First-principles data

At the HSE06 level, the (10-11) Bi<sub>2</sub>Mg<sub>2</sub>Ca surface (No. 164) (terminated by Mg over Bi, from the bulk band edges) shows an electron affinity χ of 2.7 eV.

According to HSE06, Hf on In's site next to Sn on Ga's site in InGaZnO4 (P2/m) (an ordered alloy) (remark: Hf_In–Sn_Ga(+2) can rearrange into a lower defect) has a pair binding energy for (Hf<sub>In</sub>-Sn<sub>Ga</sub>)<sup>2+</sup> from Hf<sub>In</sub><sup>+</sup> + Sn<sub>Ga</sub><sup>+</sup> (energy released on pairing) of -0.10 eV.

According to r²SCAN with HSE06 band edges, iodine incorporated on the selenium sublattice (I<sub>Se</sub>) in FeSbSe (No. 14) has a 0–0 transition energy for hole capture starting from charge state 0 of 0.75 eV, a Franck-Condon shift d<sub>FC</sub> for capture of a hole by a center of charge 0 of 0.13 eV, a mean energy of the phonons coupled to hole capture by a centre of charge 0 of 30 meV, a lower bound on the HR factor for hole capture at charge 0 of 4.2, a ΔE<sub>b</sub> (classical, nonradiative hole capture, q = 0) of 0.77 eV and a PL band maximum ħω_max for radiative capture of a VBM hole in charge state 0 of 0.62 eV.

According to r2SCAN, the (10-10) GaFe<sub>3</sub>Ge<sub>2</sub> surface (No. 191) (terminated by half a layer of FeGa over Ge) has an E<sub>surf</sub> of 1.6 J/m2.

According to r²SCAN+U, the (101) Ni<sub>9</sub>ZnO<sub>10</sub> surface (No. 2) (terminated by 2 O (out of Ni<sub>2</sub>O<sub>2</sub>) over 2 Ni (out of Ni<sub>2</sub>O<sub>2</sub>), Ni<sub>2</sub>O<sub>2</sub> and ZnNiO<sub>2</sub>, from the bulk band edges) has an ionization potential (IP) of 7.4 eV.

At the r²SCAN with HSE06 band edges level, hydrogen at an interstitial site (H<sub>i</sub>) in Ba<sub>2</sub>YC<sub>2</sub>O<sub>6</sub>F<sub>3</sub> (No. 60) (growth conditions most conducive to defect formation) shows a formation energy at the VBM for charge state +1 of -1.77 eV and a formation energy at the VBM for charge state -1 of 5.74 eV.

According to r2SCAN, CuAg<sub>2</sub>AsS<sub>4</sub> (No. 82) has a V/N of 21 Å3/atom.

According to r2SCAN, Ge<sub>i</sub> migration in β-Ga<sub>2</sub>O<sub>3</sub> (No. 12) (q=+4) (remark: In r2SCAN a form with the displaced host atom further from the guest, or the host further rearranged, lies up to 0.1 eV below the lowest compact form) has a ΔE<sub>m</sub> ([0 0 1] direction) of 0.88 eV and a 3D migration energy E<sub>m</sub> (upper bound) of 2.57 eV.

According to r²SCAN+rVV10, the (010) surface of Ag2InSnS4 (Pmn21) (ending in 2 S over 2 Ag) has an outward displacement of the outermost S atoms relative to the slab centre of 0.10 angstrom.

According to r2SCAN, the (11-20) AlCdGd<sub>3</sub>S<sub>7</sub> surface (No. 173) (terminated by Gd over GdS<sub>3</sub>, S, Gd and S) has an E<sub>surf</sub> of 0.7 J/m2.

At the r2SCAN level, a neutral strontium vacancy (V<sub>Sr</sub>) in RhSr<sub>4</sub>O<sub>6</sub> (No. 167) (6a site (0, 0, 0.25), Sr-rich conditions) shows a defect formation energy without geometry optimisation of 6.85 eV and a change in total magnetic moment of 2 Bohr magnetons.

According to r²SCAN+rVV10 with HSE06 band edges, a tellurium vacancy (V<sub>Te</sub>) in Bi<sub>3</sub>AgTe<sub>5</sub> (No. 12) (Wyckoff 4i, at 0.34 0 0.76 in direct coordinates) (remark: further charges may be stable) has a transition level ε(2+/0) measured from the VBM of 0.15 eV and a transition level ε(2+/0) measured down from the CBM of 0.45 eV.

At the r2SCAN level, the (100) Al<sub>2</sub>Ni<sub>4</sub>La<sub>3</sub> surface (No. 12) (terminated by La over Ni) shows a work function Φ of 2.4 eV.

At the r2SCAN level, the (10-12) surface of MgAu2Ga (P63/mmc) (ending in half a plane of Au over MgAu) shows an outward displacement of the outermost Au atoms relative to the slab centre of -0.37 angstrom.

According to r²SCAN+rVV10, InGeIBr<sub>4</sub> (No. 12) has a calculated monolayer band gap of 2.51 eV and a calculated energy gap of an isolated layer including spin–orbit effects of 2.45 eV.

According to r2SCAN, the (021) Mn<sub>5</sub>Ge<sub>2</sub> surface (No. 72) (terminated by Mn over Mn and MnGe<sub>2</sub>) has an E<sub>surf</sub> of 1.3 J/m2.